Simulation summary

Within r2SCAN+rVV10, the band of the bend of OH bonded to Si (mixed with the Si-O stretch of OH bonded to Si; motion of the slab's own bonds; the lower in wavenumber of 2 such; one mode per cell) at the reacting site before the step O-SiMe3* + ZrCl4 → O-ZrCl3* + SiMe3Cl (earlier: SiMe3(NMe2) binds at O-H and loses NMe2 as HNMe2) on alpha-cristobalite SiO2 (101) surface carrying 4.9 × 10¹⁴ single silanols/cm² (in-plane cell area of 1.6 nm²) is found to have a weight of the assigned motion in the band of 39 %.

The band of the wag of SiH2 bonded to C and Ge (mixed with the rock of CH3 bonded to Si; Si-C stretch of CH3 bonded to Si; one mode per cell) at the reacting site after the step SiH3CH3(g) → SiH2CH3* + H* (at the two atoms of one dimer (bare Si and bare Ge)) on adsorbate-free Si(001)-(2x1) (in-plane cell area of 2.4 nm²) was studied in r2SCAN+rVV10 (remark: the product may have lower forms), where its weight of the assigned motion in the band equals 43 %.

Within r2SCAN+rVV10, the band of the rock of CH3 bonded to two Zn (mixed with the motion of the slab's own bonds; the lower in wavenumber of 2 such; one mode per cell) at the reacting site after the step AlMe2* → AlMe* + Me* (earlier: AlMe3 monomer dissociates at its bond to Me) on bare amorphous InGaZnO4 (1.2 nm² cell) (remark: one small patch, and a learned potential made the glass; the product may have lower forms) is found to have a weight of the assigned motion in the band of 48 %.